Calculated properties

| Crystal | Space group | Case | Functional | Remark | Surface energy [J/m2] |
|---|---|---|---|---|---|
| Si3B22C4 | P1 | (11-1) surface | r2SCAN meta-GGA | may be polar | 2.9 |
| Ti5NbNi4 | P4/m | (120) surface, no spin | r2SCAN meta-GGA | - | 2.2 |